Computed values

r2SCAN run on amorphous oxide with a metal composition of In:Ga:Zn = 3:1:1, O atom (bonded to 1 In and 2 Ga; to 2 In and 2 Ga without the defect; 2.99 Å from the defect) at an O vacancy holding two H (charge 0; as two H on metals; the missing O was bonded to 2 In and 1 Ga; nearest metals In at 1.8 Å, Ga at 2.0 Å, In at 2.9 Å, Zn at 3.1 Å and In at 3.3 Å) (remark: such values missed their lab check; a learned potential made the glass; includes a lasting rearrangement of the glass) finished: ¹⁷O quadrupolar coupling constant C_Q = 5.25 MHz, asymmetry parameter η of the electric field gradient tensor = 0.33